| Formula | Case | Method | Average length of the stretching bonds [Å] |
|---|---|---|---|
| hydroxylated α-cristobalite SiO2(101) (single silanols, 4.9 OH/nm²) | band of the O-H stretch of weakly hydrogen-bonded OH bonded to Si (the lower in wavenumber of 2 such; 3 modes per cell) at the reacting site before the step O-SiMe3* + AlCl3 → O-AlCl2* + SiMe3Cl (earlier: SiMe3(NMe2) binds at O-H and loses NMe2 as HNMe2), lateral cell size 1.6 nm² | rev-vdW-DF2 | 0.981 |